Computed values

transition-state theory on HSE06-D3(BJ)//r²SCAN+rVV10 gives the reaction O-H* + B2H6 → O-B2H5* + H2 on amorphous SiO<sub>2</sub> after drying, with exposed, strained Si and a free OH coverage of 1.4 per nm² (1.45 nm² supercell, gas pressure 10 Pa) (remark: r2SCAN+rVV10 missed its lab check on sticking probabilities; one patch of a glass that a learned potential made; other bonds change too; the slab has a lower form; with estimated vibrations) a log₁₀ of the net reaction rate per surface site (s⁻¹) at 150 °C, side reactions ignored of -8.0, a log₁₀ of the net reaction rate per surface site (s⁻¹) at 250 °C, side reactions ignored of -6.2, a log₁₀ of the net reaction rate per surface site (s⁻¹) at 350 °C, side reactions ignored of -5.0 and a log₁₀ of the net reaction rate per surface site (s⁻¹) at 450 °C, side reactions ignored of -4.1.
transition-state theory on optB88-vdW//r²SCAN+rVV10 predicts that the reaction C2F3O2* + H2O → CF3COOH + OH* at a full inhibitor layer of CF3COOH (bound by CF3COOH + NH2* → C2O2F3* + NH3; 3.4 per nm²) on a-Si<sub>3</sub>N<sub>4</sub> with 4.3 NH<sub>2</sub>/nm² and 4.3 NH/nm² (1.16 nm² supercell, gas pressure 10 Pa) (remark: r2SCAN+rVV10 missed its lab check on layers' densities and losses; a higher saddle may lie on the way; its edge-sharing tetrahedra may be unusually reactive; one patch of a glass that a learned potential made; the loss may only thin the layer; the slab has a lower form) has a log₁₀ of the net reaction rate per surface site (s⁻¹) at 150 °C, side reactions ignored of -1.3, a log₁₀ of the net reaction rate per surface site (s⁻¹) at 250 °C, side reactions ignored of -1.0, a log₁₀ of the net reaction rate per surface site (s⁻¹) at 350 °C, side reactions ignored of -0.9 and a log₁₀ of the net reaction rate per surface site (s⁻¹) at 450 °C, side reactions ignored of -0.7.
transition-state theory on optB88-vdW//r²SCAN+rVV10 gives the reaction Ta(NtBu)(NMe2)3 → C10H26N4Ta* + H* (by C-H scission; Ta(NtBu)(NMe2)3 = (tert-butylimido)tris(dimethylamido)tantalum) on Ru(0001) (clean surface) (1.01 nm² supercell, gas pressure 10 Pa) (remark: r2SCAN+rVV10 missed its lab check on sticking probabilities; crowded by its periodic images; with estimated vibrations) a log₁₀ of the net reaction rate per surface site (s⁻¹) at 150 °C, side reactions ignored of 4.1, a log₁₀ of the net reaction rate per surface site (s⁻¹) at 250 °C, side reactions ignored of 4.1, a log₁₀ of the net reaction rate per surface site (s⁻¹) at 350 °C, side reactions ignored of 4.0 and a log₁₀ of the net reaction rate per surface site (s⁻¹) at 450 °C, side reactions ignored of 4.0.